First-principles data

chalcopyrite AlCuSe₂, tin substituting for copper (SnCu), 1 of 10 replaced / PBEsol+D3(BJ) (remark: doubtful: it includes the strain energy of another functional's geometry) / substitution energy 2.00 eV
Nb3Si2 in P4/mbm, Pb substituting for Nb (6-fold site), 1 in 18 / SevenNet-0 (machine-learned potential) / substitution energy 3.57 eV
ordered Ge₀.₂Si₀.₈ in I4₁/a, antimony substituting for germanium (SbGe), 1 of 8 replaced / DFT-PBEsol / substitution energy 0.88 eV
Ga₄N₃As in Pm, phosphorus substituting for arsenic (PAs), 1 of 4 replaced / r2SCAN+rVV10 / substitution energy -0.75 eV
RuSc₆P₂ in P31m, titanium substituting for scandium (TiSc) (11-fold site), 1 of 18 replaced / DFT-HSE06 / substitution energy 0.22 eV
Al₃Cu₂ in P-3m1, lithium substituting for copper (LiCu), 1 of 12 replaced / DFT-PBEsol (remark: doubtful) / substitution energy 0.65 eV
Ba4AgIn in P4/mmm, Pb substituting for Ag, 1 in 4 / OFR2 (remark: doubtful: it includes the strain energy of another functional's geometry) / substitution energy -1.39 eV
TaCa₂Na₃O₆ in Fddd, nitrogen substituting for oxygen (NO) (site 1 of 2), 1 of 12 replaced / SevenNet-l3i5+D3(BJ) (machine-learned potential) / substitution energy 5.21 eV
SnPtHf₆ in Pm-3, gold substituting for platinum (AuPt), 1 of 4 replaced / DFT-HSE06 (remark: doubtful: it includes the strain energy of another functional's geometry) / substitution energy 1.09 eV
Cu₉LaSr₂ in C2/m, zinc substituting for copper (ZnCu) (site 3 of 3), 1 of 27 replaced / DFT-r2SCAN / substitution energy -0.34 eV
Mg4Cd4Se5Te3 in Pm, In substituting for Mg (site 2 of 4), 1 in 8 / DFT-r2SCAN / substitution energy 2.35 eV
stannite CdCu₂GeSe₄, magnesium substituting for germanium (MgGe), 1 of 5 replaced / DFT (LDA) (remark: doubtful: it includes the strain energy of another functional's geometry) / substitution energy -1.05 eV
SnTi₂ in P6₃/mmc, magnesium substituting for tin (MgSn), 1 of 12 replaced / MACE-MPA-0 (machine-learned potential) / substitution energy 1.64 eV
Pd2AuSe3 in P-3m1, Cu substituting for Au, 1 in 6 / PET-OMAD-S (machine-learned potential) / substitution energy 0.20 eV
PdGeS₃, indium substituting for palladium (InPd) in a sheet, 1 of 4 replaced / DFT-HSE06 (remark: doubtful: it includes the strain energy of another functional's geometry) / substitution energy 0.71 eV
Ti₃SiO₈ in Pm, bismuth substituting for titanium (BiTi) (site 3 of 3), 1 of 6 replaced / WC (remark: doubtful: it includes the strain energy of another functional's geometry) / substitution energy 8.51 eV
CrMg₃N₄ in Pmn2₁, oxygen substituting for nitrogen (ON) (site 2 of 3), 1 of 16 replaced / DFT-HSE06 / substitution energy -3.51 eV
Mg₂C₃ in C2/m, lithium substituting for magnesium (LiMg), 1 of 24 replaced / DFT-PBEsol / substitution energy 0.76 eV
AlGa₄As₂Sb₃ in Cm, tin substituting for antimony (SnSb) (site 3 of 3), 1 of 9 replaced / DFT-HSE06 / substitution energy 1.26 eV
CrMo₃Ta₂C₆ in P3m1, silicon substituting for carbon (SiC) (site 1 of 6), 1 of 24 replaced / SCAN+rVV10 (remark: doubtful: it includes the strain energy of another functional's geometry) / substitution energy 2.92 eV
InAu₂Zr₃ in P4/mmm, hafnium substituting for zirconium (HfZr) (next to 4 Au, 4 In and 4 Zr), 1 of 12 replaced / DFT-r2SCAN / substitution energy 0.26 eV
rock-salt GaN in Fm-3m, calcium substituting for gallium (CaGa), 1 of 16 replaced / DFT-PBEsol / substitution energy -0.54 eV
Mo₂W₃Ta₂ in C2/m, titanium substituting for tantalum (TiTa), 1 of 8 replaced / DFT-PBEsol / substitution energy 0.10 eV
InSc₅N₆ in P2/m, tin substituting for scandium (SnSc) (site 3 of 3), 1 of 10 replaced / DFT-PBEsol / substitution energy 5.00 eV
Fe₂CuAgO₄ in P-6m2, manganese substituting for silver (MnAg), 1 of 4 replaced / DFT-PBEsol (remark: doubtful: it relaxed to a cell whose proportions differ from the given one's by over 8%) / substitution energy -0.24 eV
Co₃RuSr₂Ge₄ in C222, lead substituting for germanium (PbGe) (next to 4 Co), 1 of 12 replaced / DFT-PBEsol (remark: doubtful: it relaxed to a cell whose proportions differ from the given one's by over 8%) / substitution energy 1.47 eV
ordered Ga₀.₆Al₀.₄As in I-4m2, zinc substituting for gallium (ZnGa) (site 2 of 2), 1 of 9 replaced / DFT-PBEsol / substitution energy 0.85 eV
Ti₂Zr₂GeSi in P4mm, gallium substituting for silicon (GaSi), 1 of 4 replaced / DFT-r2SCAN / substitution energy 0.95 eV
HfCu₂Se₃ in P-1, phosphorus substituting for selenium (PSe) (next to 3 Cu and 3 Hf), 1 of 12 replaced / PET-OMat-S (machine-learned potential) / substitution energy 0.68 eV
linzhiite (FeSi₂), platinum substituting for silicon (PtSi), 1 of 16 replaced / MS-PBEl (remark: doubtful: it includes the strain energy of another functional's geometry) / substitution energy 0.07 eV
CuPt₃Ba₂Ge₄ in C222, aluminum substituting for platinum (AlPt) (4-fold site), 1 of 9 replaced / DFT-HSE06 / substitution energy 0.67 eV
Cu2HgSnSeTe3 in Cm, As substituting for Se, 1 in 4 / DFT-HSE06 (remark: doubtful: it includes the strain energy of another functional's geometry) / substitution energy 1.20 eV